| compound | functional | remark | thermodynamic threshold energy at 0 K [eV] |
|---|---|---|---|
| the gas-phase dissociative electron attachment e⁻ + Te(OEt)2 → Te(OEt) + OEt⁻ | CCSD(T)//ωB97X-D3(BJ) | not checked against measurements | 0.82 |